DFT results

Compound & Space group & Case & Theory & Result \\
\hline
B$_{2}$AsP & Pna2$_{1}$ & hydrogen interstitial defect & the study of a defect (r²SCAN, against HSE06's band edges) & defect formation energy at mid-gap under the most favorable growth conditions 2.86 eV \\
arsenic trisulfide & Fd$\bar{3}$m & phosphorus substitutional on sulfur & the study of a defect (r²SCAN+rVV10, against HSE06's band edges) & defect formation energy at mid-gap under the most favorable growth conditions 2.35 eV \\
Sc2Ge2O7 & Fd-3m & interstitial Cu & the study of a defect (r²SCAN, against HSE06's band edges) & defect formation energy at mid-gap under the most favorable growth conditions 3.70 eV; formation energy of interstitial Cu at mid-gap, referenced to elemental Cu 3.70 eV \\
Sn$_{2}$TeBr$_{2}$ & R$\bar{3}$m & hydrogen interstitial defect & the study of a defect (r²SCAN+rVV10, against HSE06's band edges) & defect formation energy at mid-gap under the most favorable growth conditions 1.19 eV \\